unpassivated Cu(111) surface, reaction NMe2* → MeN=CH2* + H* (ligand's decomposition on a metal; following HNMe2 → NMe2* + H), A = 0.88 nm² per surface cell
functional: rev-vdW-DF2//r2SCAN+rVV10
ΔE‡: 1.00 eV
reverse activation energy: 0.84 eV

clean (0001)-oriented α-Al2O3 slab, reaction Al* + 3 HCl(g) + DME(g) → Al vacancy holding 3 H + AlCl3(DME)(g) (DME = 1,2-dimethoxyethane) at a top Al atom (originally bonded to 3 O), surface area of 1.37 nm² per cell
functional: rev-vdW-DF2//r2SCAN+rVV10
remark: not checked against measurements
overall ΔE per removed atom: -2.51 eV

an O vacancy with 2 N in place of 2 O beside it near the interface of amorphous HfO2 on amorphous InGa3Zn2O8, 0.2 Å into the amorphous HfO2 from interface 1
functional: HISS
remark: one site in one model; a metastable level in HSE06; a nearby site is lower; a lower state of another sort isn't counted; includes a wider rearrangement of the stack; the same calculation in HSE06 missed its lab check
Et − Ev (+5/+4), a-InGa3Zn2O8: 1.78 eV

amorphous InGaZnO4, O atom (of a hydroxyl; neighbours In at 2.05 Å (which has 6 O), In at 2.12 Å (6 O); H at 0.978 Å; 0.98 Å from the defect) at interstitial H (charge +1; as a hydroxyl; nearest metals Ga at 2.3 Å, In at 2.5 Å, Zn at 2.5 Å, In at 2.8 Å and In at 3.4 Å), 1 eV broadening, energy scale calibrated to ZnO's measured peak
functional: r2SCAN with half a core hole
remark: not checked against measurements; a learned potential made the glass; includes a lasting rearrangement of the glass
O K-edge absorption cross section at the 1st of 2 peaks: 0.63 Mb
absolute height of the 2nd of 2 peaks in the oxygen K-edge absorption spectrum: 1.55 Mb

H2O2-induced Ge–N bond breaking without O–O dissociation at an oxidized germanium nitride surface in water (cluster model: GeF3-NH2), 3 extra explicit H2O, [etchant] = 1 M, associative pathway
functional: ωB97M-V/C-PCM//B3LYP-D4
remark: this method missed its lab check; the change with temperature is unreliable
decadic logarithm of the Eyring–Polanyi rate per bond in s⁻¹ at 80 °C with etchant at 1 mol dm⁻³: -0.2

amorphous-phase SrTiO3, reaction Sr-O + HCl → Sr-Cl + H-O of one molecule with one Sr-O bond, at a representative 2.59 Å Sr–O bond, with the attacked Sr coordinated by 7 O, and the leaving O by 1 Ti and 3 Sr at 89°, 97° and 110° to that bond
functional: r2SCAN+rVV10
remark: this method missed its lab check on reaction energies; a learned potential made the glass; other bonds change too; the search is unsure in glasses with a metal; the molecule falls apart with no barrier; includes a lasting rearrangement of the glass
Gibbs energy of reaction ΔrG (25 °C, all partial pressures 1 bar): 0.20 eV
Gibbs energy of reaction ΔrG (400 °C, all partial pressures 1 bar): 0.77 eV
Gibbs energy of reaction ΔrG (900 °C, all partial pressures 1 bar): 1.51 eV

Si(100)-(2×1) with 0.5 ML NH2 and 0.5 ML H (one of each on every dimer, NH2 all on one side of the row), those unreacted Si-H bonds that were held in place (3 per cell) around the step N-H* + Hf(NEtMe)4 → N-Hf(NEtMe)3* + HNEtMe, in-plane cell area of 1.2 nm²
functional: finite-field PBEsol
remark: not checked against measurements; the product may have lower forms; each bond is taken as a local mode
combined infrared band strength of their stretches following the step, for polarisation normal to the surface: 33 km/mol

Si2Ti (space group Cmcm, #63), Pd diffusion by exchange with a vacancy, Ti-site substitution plus Ti vacancy, a < c < b cell convention
functional: r²SCAN
remark: not checked against measurements; activation energies built on it missed their lab check
Em along [001]: 4.18 eV
upper limit of the migration energy within the (010) plane: 4.79 eV
Em (3D), upper bound: 6.01 eV
energy of the highest solute–vacancy exchange transition state above the lowest-energy solute–vacancy pair: 4.18 eV

rutile O2Ti, Pt on the Ti site, charge +1, spin 1/2, about C1 symmetry, nucleus: O with 1 Pt at 1.90 Å and 2 Ti at 2.12 to 2.15 Å, with the most spin
functional: r2SCAN on HSE06 geometries
remark: in a test radical the isotropic part was over 25% off the all-electron value
¹⁷O A_iso: -50.8 MHz
¹⁷O anisotropic hfi parameter (A∥ − a)/2: -63.9 MHz

N dangling bond (backed by three Si) near the interface of Si3N4 on Si(111), 5.2 Å into the amorphous Si3N4 from interface 1, total charge 0, reaction: N-H + H′2 → N-H′ + HH′
functional: HSE
remark: one path at one site in one model; more than one step, with one saddle converged; not checked against measurements
Ea,fwd: 1.58 eV
reverse activation energy: 1.58 eV

monoclinic HfO2 (space group P2_1/c, #14), C–Si defect pair (C_O–Si_Hf), O site, CN = 4 (Hf), d_avg = 2.20 Å, M = 1 μB (q = +1), 0 μB (q = 0)
functional: HSE
remark: it has rearranged away from the named sites; one charge is never the lowest (negative U); the host also self-traps holes; such values missed their lab check
emission FWHM at 0 K for hole capture in charge state 0: 0.54 eV

Mg monomer on Rh(111), no chemical reaction with the support
functional: RPBE
remark: the same calculation in r2SCAN+rVV10 missed its lab check
adatom binding energy Eb, free-atom reference (positive = bound): 2.08 eV

a 3-atom Re cluster on α-cristobalite SiO2(101) with 4.9 F per nm², unreacted with the surface
functional: r2SCAN+rVV10
remark: this method missed its lab check; rests on an intact structure that is metastable against reacting with the surface
E(heaped or upright) − E(flat-lying): -0.13 eV

intermediate in the insertion RhCl3(g) + SiHCl(g) → Rh(SiHCl2)Cl2(g), spin singlet, original and newly formed bonds coexisting
functional: r2SCAN-D4//ωB97X-D3(BJ)
remark: not checked against measurements; a ground state's spin is unsure
ΔH_298 with respect to the isolated reactants: -380.4 kJ mol⁻¹

BN (space group F-43m, #216), Si–vacancy defect pair (Si_B–V_N), global-minimum configuration found for each charge state
functional: DD-r2SCAN
remark: not checked against measurements
trap level Et − Ev (1+/0): 3.20 eV
pressure coefficient of ε(+1/0) − EV: -3 meV/GPa
d(EC − ET)/dp, +1/0 level: 7 meV/GPa

Ga-Zn-O in the amorphous phase (Ga:Zn at. ratio 5:1), Ga atom (with a share of the trapped electrons; neighbours O at 1.84, 1.92 and 1.95 Å; nearest metal Ga at 2.47 Å; 1.65 Å from the defect) at an O vacancy with one H 2.8 Å away (charge -1; as H on metal; the missing O was bonded to 3 Ga; the metals nearest to the vacant site are Ga at 1.5 Å, Ga at 1.6 Å, Ga at 2.3 Å, Ga at 2.9 Å and Ga at 3.1 Å)
functional: HSE06 ΔSCF on r2SCAN geometries
remark: not checked against measurements; a learned potential made the glass; metals trap two of the electrons; without the cell's charged background, about 0.2 eV higher per unit of positive charge
Ga 2p core-level binding energy shift relative to the Ga average in the defect-free film: -0.90 eV

Ga2O3 (space group C2/m), β-gallia-type structure, axes b < c < a, β = 104°, in uniaxial strain normal to (010), lateral lattice held
functional: r²SCAN
remark: on a k-mesh that may miss the band edges
calculated energy gap Eg at tensile strain ε = 0%: 2.96 eV
calculated energy gap Eg at tensile strain ε = 1.2%: 2.86 eV
calculated energy gap Eg at tensile strain ε = 3%: 2.67 eV
calculated energy gap Eg at tensile strain ε = 6%: 2.36 eV

lone aluminum adatom at a B step on Al(111) whose edge has germanium in every second site
functional: transition-state theory on PBEsol with r2SCAN+rVV10's prefactor
remark: the same calculation in r2SCAN+rVV10 missed its lab check on barriers; the adatom is metastable, as it's lower once it enters or rearranges the surface; the added element's arrangement is assumed; only a scale, as the barrier is under 3 kT
downhill hop rate across the step edge, per path, 250 °C: 2.2e+11 s⁻¹
downhill hop rate across the step edge, per path, 400 °C: 3.9e+11 s⁻¹

4H-CSi, vanadium on the Si site complexed with the C self-interstitial, 4H polytype, charge +1, spin 1, on the quasi-cubic site of Si, about C3v symmetry, nucleus: C with 4 Si at 1.85 to 1.89 Å, 3.89 Å from the atom with the most spin, mean of 6 alike
functional: r2SCAN on HSE06 geometries
remark: the ground state is unsure
net spin within the atom's Voronoi cell: 0.013 electrons

In-Ga-O in the amorphous phase (In:Ga at. ratio 1:2), In atom (bonded to 6 O; 3.40 Å from the defect) at interstitial H (charge -1; as a hydroxyl; nearest metals Ga at 2.4 Å, In at 2.8 Å, Ga at 2.9 Å, Ga at 3.1 Å and Ga at 3.4 Å)
functional: LAK on r2SCAN geometries
remark: such values missed their lab check, which had only other elements; a learned potential made the glass; metals trap two of the electrons, and in HSE06 such forms are almost never as stable as charge +1
¹¹⁵In quadrupole coupling C_Q (eQV_zz/h): 319 MHz

a bilayer of WSSe (Se-W-S from the bottom) on WSSe (S-W-Se from the bottom) sliding from AbA BcB to AbA CaC stacking, at +2% biaxial strain, sites lettered from the bottom, anions in capitals
functional: r2SCAN+rVV10
remark: not checked against measurements
line energy of a shear domain wall in the Frenkel-Kontorova model: 0.858 eV/nm
Frenkel-Kontorova tensile soliton energy: 1.368 eV/nm
width of a tensile domain wall in the Frenkel–Kontorova model: 6.96 nm

epitaxial Al0.25Ga0.75N constrained to the in-plane lattice of its GaN(0001) substrate, Ga atom (bonded to 1 H at 1.83 Å and 4 N at 1.97 to 2.03 Å; bonded to the added H; 3.5 Å into the GaN from the interface at the Ga face (0001) of GaN) at interstitial H (charge -1; 2.9 Å into the GaN from the interface at the Ga face (0001) of GaN) in a stack
functional: HSE06 ΔSCF
remark: atoms' shifts narrowly missed their lab check; one small model of the interface; the alloy is an ordered stand-in
Ga 2p core-level shift relative to the same atom in the defect-free structure: -0.70 eV

wurtzite AlN doped with Si (6.25% of cation sites), charge-compensated by cation vacancies (2.08% of cation sites), (0001) film, equibiaxial strain +2%, one SQS realization (Al44Si3N48), lowest unconstrained path found for polarization switching in 48 f.u.
functional: HSE06 on r2SCAN+rVV10 geometries
calculated Eg (at the transition state): 3.98 eV

N2O adsorbed on a (111) iridium surface already carrying 3.1 acetylacetonate groups per square nanometer, 1.61 nm² cell, acac: acetylacetonate
functional: RPBE//rev-vdW-DF2
remark: the layer has a lower arrangement that the search missed; the search may have missed a lower arrangement of the layer; a rough estimate, and no saddle
energy barrier for the molecule to penetrate the adlayer, relative to the gas phase: 1.00 eV

oxidation of the Ga–As bond in GaAs (modeled as the cluster Ga(OH)2(H2O)-AsH2) by H2O2 together with H3O⁺ in water, microsolvated by 3 additional waters, 1 M etchant with its components preassociated, oxidation via a stepwise route
functional: ωB97M-V/C-PCM//B3LYP-D4
remark: this method missed its lab check; probably too high, as this functional overestimates saddles with a long O-O bond; the metal has fewer neighbors than in many solids, so may react far more easily than its film; the metal may hold too few waters; ωB97M-V's barriers on metals are below measured ones
Gibbs free energy of activation ΔG‡ at 25 °C for the greatest climb from the reactants or any previously reached minimum: 112.7 kJ mol⁻¹
base-10 logarithm of the per-bond Eyring rate in s⁻¹ at 25 °C and a pre-associated etchant concentration of 1 mol L⁻¹: -7.0

hydroxylated wurtzite ZnO(10-10), with 3.0 terminal OH, 3.0 bridging OH and 3.0 H2O per nm², C atom (in C4H10AlO; bonded to H, O and 2 C) of the adsorbed product of the step O-H* + AlMe2(OiPr) → O-AlMe(OiPr)* + CH4, coverage 0.75 per nm²
functional: r2SCAN+rVV10
remark: the product may have lower forms
C-H bond distance: 1.10 Å
C-O bond distance: 1.42 Å
C–C bond length: 1.52 Å
z − z(top heavy atom of the adsorbate-free surface): 1.4 Å

MgO, B–Ti defect pair (B_Mg–Ti_Mg), charge +2, spin 1/2, about C1 symmetry, nucleus: O with 1 Ti at 2.09 Å and 5 Mg at 2.11 to 2.12 Å, 2.09 Å from the atom with the most spin
functional: HSE
¹⁷O A_iso: 0.91 MHz
¹⁷O anisotropic hfi parameter (A∥ − a)/2: -3.98 MHz
¹⁷O quadrupolar coupling constant CQ: 0.84 MHz
asymmetry of the EFG tensor: 0.65
net spin within the atom's Voronoi cell: 0.027 electrons
site-projected net spin of p character (PAW sphere): 0.009 electrons

Mg3CdTe4 (space group P-43m), Hf on Cd's site, an ordered alloy
functional: DD-RSH-CAM
remark: spin-orbit coupling matters here, and is left out; less sure for a partly filled d or f shell
trap level Et − Ev (2+/1+): 1.62 eV
trap depth Ec − Et (2+/1+): 1.74 eV
trap level Et − Ev (1+/0): 2.58 eV
trap depth Ec − Et (1+/0): 0.77 eV

SiTi (space group Pnma, #62), free-standing 1.95 nm thick (100) film, slab of 24 atomic planes cleaved to leave Ti 0.86 Å above the underlying Si plane on each face, conduction along [010] at 300 K
functional: RPBE on rescaled r2SCAN geometries
remark: not checked against measurements; very sensitive to the Fermi level
Sharvin conductance per unit width with EF shifted by -0.2 eV: 8.17 G₀/nm
Sharvin conductance per unit width with EF shifted by -0.1 eV: 6.48 G₀/nm
Sharvin conductance per unit width with EF shifted by +0.1 eV: 5.94 G₀/nm
Sharvin conductance per unit width with EF shifted by +0.2 eV: 5.33 G₀/nm

Ga-Zn-O in the amorphous phase (Ga:Zn at. ratio 1:1), Ga atom (bonded to 4 O; 3.57 Å from the defect) at an O vacancy holding two H (charge +2; as one H on metal and a hydroxyl; the missing O was bonded to 2 Ga and 1 Zn; nearest metals Zn at 1.7 Å, Ga at 1.8 Å, Ga at 3.0 Å, Ga at 3.1 Å and Ga at 3.6 Å)
functional: HSE06 on r2SCAN geometries
remark: such values missed their lab check; a learned potential made the glass; includes a lasting rearrangement of the glass
⁷¹Ga QCC (C_Q): -19.3 MHz

amorphous InGaZnO_x (In/Ga/Zn molar ratio 2/1/3), Zn atom (bonded to 4 O; 3.88 Å from the defect) at interstitial H (charge -1; as a hydroxyl; nearest metals Zn at 2.4 Å, Zn at 2.5 Å, Ga at 2.5 Å, In at 2.8 Å and Ga at 3.0 Å)
functional: r²SCAN
remark: not checked against measurements; a learned potential made the glass; metals trap two of the electrons, and in HSE06 such forms are almost never as stable as charge +1; includes a lasting rearrangement of the glass; without the cell's charged background, about 0.2 eV higher per unit of positive charge; with the core hole its sign may differ
ΔEB(Zn 1s, initial state) with respect to the pristine-film Zn average: -0.31 eV
initial-state Zn 1s core-level binding energy shift relative to the same atom in the defect-free structure: -0.29 eV

SiO2 on Si0.75Ge0.25(110) pseudomorphic to Si, Si dangling bond (backed by three Si, a centre of the Pb family) near the interface, 0.9 Å into the Si0.75Ge0.25 from interface 1, total charge +1, reaction: Si-H → bare Si + H in a nearby bond
functional: HISS
remark: one path at one site in one model; the same calculation in HSE06 missed its lab check
transition-state energy relative to the neutral passivated site and a hole at the Si0.75Ge0.25 valence-band maximum: 2.78 eV
E_fin relative to the neutral passivated site and a separate hole at the Si0.75Ge0.25 VBM: 1.89 eV